Simulation summary

At the vdW-DF-cx level, a neutral Ti-on-Ir antisite defect in HfIr4TiZn2 (P4/mmm, #123) (32-atom cell) shows a density of states within about 0.4 eV of the Fermi energy of 0.364 states/eV per atom.
According to r2SCAN+rVV10, substitutional Cu on the Ga site in Al2Co3Ga (P4/mmm, #123) (1 in 4) has a density of states within about 0.4 eV of the Fermi energy of 0.392 states/eV per atom.
According to r2SCAN+SOC, Ta substituting for Sc in Sc2Rh5B2Ge (P4/mbm) (1 in 8) has a density of states within about 0.4 eV of the Fermi energy of 0.295 states/eV per atom.
At the MN12-SX level, B2 CoSi shows a density of states within about 0.4 eV of the Fermi energy of 0.097 states/eV per atom, a degree of spin polarisation around E_F of 47.10 % and a largest local magnetic moment (spin contribution) of 1.062 μB.
At the DFT-r2SCAN level, Ni7LiCu4 (Pmm2) shows a density of states within about 0.4 eV of the Fermi energy of 0.834 states/eV per atom, a degree of spin polarisation around E_F of -58.15 %, a largest local magnetic moment (spin contribution) of 0.640 μB and a ΔH_mix relative to Ni7Cu5 (Pmm2) and Ni7Li5 (Pmm2) of -11.46 meV per atom.
At the DFT-r2SCAN level, substitutional S on the O site in La5OSn3 (Fmmm, #69) (1 in 4) shows a density of states within about 0.4 eV of the Fermi energy of 0.786 states/eV per atom.
According to HSE12s, CoFe4Pt3 (P-1, #2) has a density of states within about 0.4 eV of the Fermi energy of 0.311 states/eV per atom, a degree of spin polarisation around E_F of -46.88 % and a largest local magnetic moment (spin contribution) of 3.577 μB.
According to r2SCAN+SOC, a neutral Pt-on-Sc antisite defect (site 2 of 3) in Ni4PtSc5 (P4/mmm, #123) (40-atom cell) has a density of states within about 0.4 eV of the Fermi energy of 0.617 states/eV per atom.